DFT results

When GaAlO3 (space group Pmn21) is calculated with DFT-PBEsol, the volume is 14.2 Å³/atom.